Calculated properties

At the vdW-DF-cx level, substitutional Ag on the Ru site (site 1 of 9) in Ru₉Ir₇ in P3m1, trigonal (with 11.1% silver) shows a density of states N(E) averaged over approximately E_F ± 0.4 eV of 0.948 states/eV per atom.
At the DFT (PBEsol) level, TiNb₃Mo₄ in Pmmm, orthorhombic shows a density of states N(E) averaged over approximately E_F ± 0.4 eV of 0.943 states/eV per atom, an arithmetic mean of the Voigt and Reuss shear moduli of 63.13 GPa, a Hill-averaged Young's modulus of 172.8 GPa and a VRH Poisson's ratio of 0.369.
According to MS0, a neutral Pd-on-Sn antisite defect in Pd₃AuSn₂Sb₆ in R3̄, rhombohedral (24-site supercell) has a density of states N(E) averaged over approximately E_F ± 0.4 eV of 0.377 states/eV per atom.
According to r2SCAN meta-GGA, a two-dimensional structure of Sc₄C₂F₃ has a density of states N(E) averaged over approximately E_F ± 0.4 eV of 0.288 states/eV per atom.